{"formula": "fluorinated α-Al2O3(0001), with 15.3 bridging F per nm²", "case": "recoil ejection of O from the surface, kick along the outward normal to the O atom, which has 4 O-Al bonds to the surface and lies 2.07 Å below the highest atom, 1.37 nm² cell at 0 K, one trajectory after a recoil of 23.24 eV", "xc": "r2SCAN molecular dynamics", "height of the O atom above its initial position at 3.28 fs [Å]": 0.54, "height of the O atom above its initial position at 6.98 fs [Å]": 1.07, "height of the O atom above its initial position at 11.73 fs [Å]": 1.56, "height of the O atom above its initial position at 19.69 fs [Å]": 2.06, "height of the O atom above its initial position at 29.88 fs [Å]": 2.54, "height of the O atom above its initial position at 43.42 fs [Å]": 3.04}